interstitial hydrogen near the 4H-SiC(1-100)/SiO2 interface, 0.1 Å into the 4H-SiC from interface 1, bonded to 1 O at charge +1, bonded to 1 O at charge -1 by DFT-r2SCAN (remark: one site in one model; the H stays a proton, with its electrons on the stack's own atoms; its depth differs with its charge; the same calculation in HSE06 missed its lab check) => 0/-1 trap level above the valence band edge of 4H-SiC 1.96 eV